r2SCAN meta-GGA run on Rh₅MgCa₂B₂ (#127) finished: Fermi-level DOS projected onto Ca 3d orbitals (per eV per Ca atom) = 0.13, Fermi-level DOS projected onto Rh 4d orbitals (per eV per Rh atom) = 0.36, Fermi-level DOS projected onto B 2p orbitals (per eV per B atom) = 0.21
r2SCAN meta-GGA run on LaPdZnSi2 (I-4m2) finished: La-site Vzz = 1.96 ×10²¹ V/m², EFG asymmetry parameter η at the La site = 0.00, unsigned quadrupole coupling constant (QCC) of La = 9.78 MHz, highest zero-field quadrupole resonance frequency of the La nuclei = 2.10 MHz, Pd-site Vzz = -4.35 ×10²¹ V/m², EFG asymmetry parameter η at the Pd site = 0.00
r2SCAN meta-GGA run on Rh₂ScSi₃ (#139) finished: volume-specific absorption cross-section σ_abs/V of a small sphere in H₂O (400–700 nm) = 16 μm²/μm³, volume-specific absorption cross-section σ_abs/V of a small sphere in H₂O (700–1350 nm) = 5.3 μm²/μm³
r2SCAN+rVV10 run on Ba4AsPO (Cmcm) finished: average electron effective mass = 0.30 m_0
r2SCAN+rVV10 run on Na3PaTi2Te6 (C2/m) finished: total magnetic moment per atom = 0.33 μB per atom
r2SCAN meta-GGA run on Ga₂PdLu (#63) finished: N(EF) = 0.34 per eV per atom
r2SCAN+U run on Mn₂BiSrO₆ (#8) finished: mean atomic volume = 11.7 Å^3/atom
r2SCAN meta-GGA run on Zn₃Au₇ (#12) finished: N(EF) = 0.27 per eV per atom